Formula & System & Functional & Remark & Areal number density of film O to electrode W contacts [per nm²] & Minimum O(film)–W(electrode) interatomic distance d_min [angstrom] & Interatomic distance averaged over O(film)···W(electrode) contacts [angstrom] & Areal number density of film Hf to electrode W contacts [per nm²] & Minimum Hf(film)–W(electrode) interatomic distance d_min [angstrom] & Interatomic distance averaged over Hf(film)···W(electrode) contacts [angstrom] \\
\hline
Pca2_1 Hf0.5Zr0.5O2(001) ferroelectric capacitor with W(001) electrodes under short-circuit boundary conditions & 8 cation planes thick, ordered alloy, bcc W strained to fit the film, abrupt single-domain model, polarization counted from cubic fluorite, at the interface that the polarization points away from & r2SCAN+rVV10 & not checked against measurements; the electrode is strained by up to 5.2% & 15.1 & 2.04 & 2.19 & 9.5 & 2.90 & 3.52 \\